Sc2Ir3Si5 (Ibam) by DFT (r2SCAN) -> Sc 3d orbital occupancy per atom 1.9, Sc 3d-band center vs. EF (occupied states) -2.27 eV, Ir 5d orbital occupancy per atom 8.1, Ir 5d-band center vs. EF (occupied states) -3.90 eV, Si 3p orbital occupancy per atom 2.9, Si 3p-band center vs. EF (occupied states) -4.50 eV
LaRhPdP2 (P4/nmm) by DFT (r2SCAN) -> Pd 4d orbital occupancy per atom 9.2, Pd 4d-band center vs. EF (occupied states) -3.29 eV, P 3p orbital occupancy per atom 3.6, P 3p-band center vs. EF (occupied states) -4.08 eV
monoclinic C12H16S2 (Pc) by r²SCAN+rVV10 -> C 2p orbital occupancy per atom 3.2, normalized first moment of the occupied C 2p projected density of states about the VBM -5.35 eV, H 1s orbital occupancy per atom 0.7, normalized first moment of the occupied H 1s projected density of states about the VBM -5.48 eV, S 3p orbital occupancy per atom 4.1, normalized first moment of the occupied S 3p projected density of states about the VBM -3.65 eV
triclinic C15H11NO2 (P-1) by r²SCAN+rVV10 -> N 2p orbital occupancy per atom 3.4, normalized first moment of the occupied N 2p projected density of states about the VBM -5.32 eV
tetragonal Pu2Ti2O5Se2 (I4/mmm) by DFT (r2SCAN) -> Pu 6d orbital occupancy per atom 1.5, Pu 6d-band center vs. EF (occupied states) -4.14 eV, Pu 5f orbital occupancy per atom 5.2, Pu 5f-band center vs. EF (occupied states) -1.10 eV, Ti 3d orbital occupancy per atom 2.0, Ti 3d-band center vs. EF (occupied states) -5.65 eV
cubic Pu-Pb compound Pu3Pb (Pm-3m) by DFT (r2SCAN) -> Pb 6p orbital occupancy per atom 2.4, Pb 6p-band center vs. EF (occupied states) -2.17 eV
orthorhombic C20H30Br2Th (Fmm2) by r²SCAN+rVV10 -> Th 6d orbital occupancy per atom 2.0, Th 5f orbital occupancy per atom 0.5, normalized first moment of the occupied Th 5f projected density of states about the VBM -1.21 eV, C 2p orbital occupancy per atom 3.2, H 1s orbital occupancy per atom 0.7, normalized first moment of the occupied H 1s projected density of states about the VBM -5.05 eV
La3MgPt (C2/m) by DFT (r2SCAN) -> La 5d orbital occupancy per atom 2.4, La 5d-band center vs. EF (occupied states) -1.54 eV, La 4f orbital occupancy per atom 0.1, La 4f-band center vs. EF (occupied states) -1.69 eV, Pt 5d orbital occupancy per atom 8.8, Pt 5d-band center vs. EF (occupied states) -3.65 eV
trigonal LiGaSnF6 (lithium gallium tin fluoride) (P312) by DFT (r2SCAN) -> Sn 5p orbital occupancy per atom 0.6, normalized first moment of the occupied Sn 5p projected density of states about the VBM -4.70 eV, F 2p orbital occupancy per atom 5.6, normalized first moment of the occupied F 2p projected density of states about the VBM -4.03 eV
hexagonal Hf-Zr-Bi compound HfZr6Bi2 (P-62m) by DFT (r2SCAN) -> Bi 6p orbital occupancy per atom 3.7, Bi 6p-band center vs. EF (occupied states) -3.58 eV
Ta4AuC2P (P-6m2) by DFT (r2SCAN) -> Ta 5d orbital occupancy per atom 3.9, Ta 5d-band center vs. EF (occupied states) -3.86 eV, Au 5d orbital occupancy per atom 9.5, Au 5d-band center vs. EF (occupied states) -4.82 eV, C 2p orbital occupancy per atom 3.3, C 2p-band center vs. EF (occupied states) -5.18 eV
La4ZnSn3 (Pmm2) by DFT (r2SCAN) -> La 5d orbital occupancy per atom 2.2, La 5d-band center vs. EF (occupied states) -1.50 eV, La 4f orbital occupancy per atom 0.1, La 4f-band center vs. EF (occupied states) -1.26 eV, Zn 3d orbital occupancy per atom 9.9, Zn 3d-band center vs. EF (occupied states) -7.03 eV
triclinic Cr2MoSiO6 (P1) by r²SCAN+U -> Cr 3d orbital occupancy per atom 4.3, normalized first moment of the occupied Cr 3d projected density of states about the VBM -3.57 eV, Mo 4d orbital occupancy per atom 4.1, normalized first moment of the occupied Mo 4d projected density of states about the VBM -4.81 eV, Si 3p orbital occupancy per atom 0.8, normalized first moment of the occupied Si 3p projected density of states about the VBM -8.31 eV
monoclinic ordered SiTe1.5S0.5 (Cm) by r²SCAN+rVV10 -> Si 3p orbital occupancy per atom 2.4, Te 5s orbital occupancy per atom 1.8, normalized first moment of the occupied Te 5s projected density of states about the VBM -10.51 eV, Te 5p orbital occupancy per atom 4.2, normalized first moment of the occupied Te 5p projected density of states about the VBM -2.17 eV, S 3p orbital occupancy per atom 4.5
rhombohedral Zr2BiP (zirconium bismuth phosphide) (R3m) by DFT (r2SCAN) -> Zr 4d orbital occupancy per atom 3.2, Zr 4d-band center vs. EF (occupied states) -2.67 eV, Bi 6s orbital occupancy per atom 1.6, Bi 6s-band center vs. EF (occupied states) -11.22 eV, Bi 6p orbital occupancy per atom 3.6, Bi 6p-band center vs. EF (occupied states) -2.80 eV
perovskite strontium ferrate(IV) by r²SCAN+U -> Fe 3d orbital occupancy per atom 5.6, Fe 3d-band center vs. EF (occupied states) -6.08 eV, O 2p orbital occupancy per atom 5.1, O 2p-band center vs. EF (occupied states) -2.62 eV
monoclinic NaCuZn2Cl6 (sodium copper zinc chloride) (C2/c) by r²SCAN+rVV10 -> Cu 3d orbital occupancy per atom 9.8, normalized first moment of the occupied Cu 3d projected density of states about the VBM -0.52 eV, Zn 3d orbital occupancy per atom 10, normalized first moment of the occupied Zn 3d projected density of states about the VBM -7.27 eV, Cl 3p orbital occupancy per atom 5.7, normalized first moment of the occupied Cl 3p projected density of states about the VBM -3.96 eV
MgHfIrAl (F-43m) by DFT (r2SCAN) -> Hf 5d orbital occupancy per atom 3.5, normalized first moment of the occupied Hf 5d projected density of states about the VBM -2.25 eV, Ir 5d orbital occupancy per atom 8.0, normalized first moment of the occupied Ir 5d projected density of states about the VBM -2.88 eV, Al 3p orbital occupancy per atom 2.8, normalized first moment of the occupied Al 3p projected density of states about the VBM -2.94 eV
trigonal ordered W0.25Mo0.75Te0.5Se0.5S (P3m1) by r²SCAN+rVV10 -> W 5d orbital occupancy per atom 4.9, W 5d-band center vs. EF (occupied states) -4.41 eV, Mo 4d orbital occupancy per atom 5.3, Mo 4d-band center vs. EF (occupied states) -3.43 eV, Te 5s orbital occupancy per atom 1.8, Te 5s-band center vs. EF (occupied states) -11.63 eV
monoclinic AgBi2O3F (P2_1/m) by r²SCAN+rVV10 -> O 2p orbital occupancy per atom 5.0, normalized first moment of the occupied O 2p projected density of states about the VBM -3.16 eV, F 2p orbital occupancy per atom 5.7, normalized first moment of the occupied F 2p projected density of states about the VBM -4.36 eV
tetragonal Ho-Zn-Sn compound HoZnSn2 (P4/nmm) by DFT (r2SCAN) -> Ho 5d orbital occupancy per atom 2.5, Ho 5d-band center vs. EF (occupied states) -2.41 eV, Zn 3d orbital occupancy per atom 10, Zn 3d-band center vs. EF (occupied states) -7.78 eV, Sn 5s orbital occupancy per atom 1.5, Sn 5s-band center vs. EF (occupied states) -7.40 eV
ErFe3(BO3)4 (R32) by r²SCAN+U -> Er 5d orbital occupancy per atom 1.1, normalized first moment of the occupied Er 5d projected density of states about the VBM -3.51 eV, Fe 3d orbital occupancy per atom 5.6, normalized first moment of the occupied Fe 3d projected density of states about the VBM -5.82 eV, B 2p orbital occupancy per atom 1.0, normalized first moment of the occupied B 2p projected density of states about the VBM -4.84 eV
tetragonal SrN2 (strontium diazenide) (P4_2/mnm) by DFT (r2SCAN) -> N 2p orbital occupancy per atom 3.8, normalized first moment of the occupied N 2p projected density of states about the VBM -5.60 eV
trigonal TlCaAsI6 (P312) by r²SCAN+rVV10 -> Tl 6s orbital occupancy per atom 2.0, normalized first moment of the occupied Tl 6s projected density of states about the VBM -4.03 eV, Tl 6p orbital occupancy per atom 1.0, As 4s orbital occupancy per atom 2.0, normalized first moment of the occupied As 4s projected density of states about the VBM -10.23 eV, As 4p orbital occupancy per atom 2.7